First-principles data

Compound  Space group  Functional  Result
Nd3Mg4Ga4  Immm  r2SCAN meta-GGA  mass density 5.30 g/cm³; E_compound − E_competing phases 8 meV/atom; D(EF) 0.28 per eV per atom
ZrTeS  P21/m  r²SCAN+rVV10  mass density 4.94 g/cm³; E_compound − E_competing phases 14 meV/atom; E_coh per atom 5.27 eV atom⁻¹
Na2MgGeO4  I-4  r2SCAN meta-GGA  mass density 3.28 g/cm³; E_compound − E_competing phases 15 meV/atom; E_coh per atom 4.57 eV atom⁻¹
NaCu3Sb2  P-3m1  r2SCAN meta-GGA  mass density 6.22 g/cm³; E_compound − E_competing phases 16 meV/atom; E_coh per atom 3.12 eV atom⁻¹; D(EF) 0.24 per eV per atom
IrZn3  I4/mmm  r2SCAN meta-GGA  mass density 11.87 g/cm³; E_compound − E_competing phases 13 meV/atom; E_coh per atom 3.15 eV atom⁻¹; D(EF) 0.31 per eV per atom
LiSnCl3  R-3  r²SCAN+rVV10  mass density 3.12 g/cm³; E_compound − E_competing phases 67 meV/atom; E_coh per atom 3.32 eV atom⁻¹
PbY5Te4  I4/m  r²SCAN+rVV10  mass density 6.57 g/cm³; E_compound − E_competing phases 7 meV/atom; E_coh per atom 4.93 eV atom⁻¹; D(EF) 0.43 per eV per atom
Li2Ag5Cd  Pbam  r2SCAN meta-GGA  mass density 8.15 g/cm³; E_compound − E_competing phases 8 meV/atom; E_coh per atom 2.46 eV atom⁻¹; D(EF) 0.28 per eV per atom